La8PtIn2 [C2/m] | r²SCAN | states at the Fermi level: 0.87 per eV per atom
Ti3VZn2 [P4/mmm] | r²SCAN (remark: metallic, and in good metals electrons carry most of the heat) | bulk over shear modulus: 2.33 | longitudinal sound speed: 5.70 km/s | transverse sound speed: 2.98 km/s | mean sound speed: 3.33 km/s | Debye temperature: 397 K | minimum lattice thermal conductivity: 1.0 W/(m K)